{"compound": "solid Mg2(hmds)2(C4H9)2 (C4H9 has SMILES [CH2-]CCC)", "system": "molecular solid, C2/c, 2 f.u. per primitive cell", "method": "rev-vdW-DF2", "mean Mg–C bond distance [angstrom]": 2.124, "mean Mg–N bond distance [angstrom]": 2.114, "mean ligand-bridged Mg–Mg distance [angstrom]": 2.914, "minimum intermolecular H–H distance [angstrom]": 2.20, "closest intermolecular C···H contact [angstrom]": 2.91, "closest intermolecular Si···H contact [angstrom]": 3.47}